Computed values

With r2SCAN+rVV10, we obtain for a surface Al atom (bonded to 6 Ru and 4 Al, and to I and Ti of the adsorbate; 0.1 Å below the adsorbate-free surface's top heavy atom; one of 2 alike) beside reacted TiI4 (split into I3Ti (on Al and Ru) and I (on Al and Ru)) on bare RuAl (110) substrate (areal coverage of 1.00 per square nanometer) (remark: other products may be lower) a shortest Al–Ru bond of 2.47 Å, a longest Al–Ru bond length of 2.59 Å, a lower end of the Al–Al bond-length range of 2.85 Å, a length of the longest aluminum–aluminum bond of 2.97 Å, a surface–adsorbate Al–I bond length of 2.80 Å and a surface–adsorbate Al–Ti bond length of 2.81 Å.